Calculated properties

1. CsMgInAs₂ (space group #12), (0 1 0)-oriented surface, 4.4 Å thick: r²SCAN E_vac − E_VBM 4.1 eV
2. chromium mononitride (space group #87), point defect Fe_Cr, 1/12 substitution: r²SCAN substitution energy 1.1 eV
3. LaRh₄Sn₆ (space group #121), (0 0 1)-oriented surface, 4.8 Å thick: PBEsol calculated bandgap energy 0.0 eV
4. GaBAsSb (space group #25), neutral point defect Sb_Ga, 32 atoms per supercell: r²SCAN average nearest-neighbor outward relaxation at the defect site 0.242 Å, greatest distance moved by any host atom 0.331 Å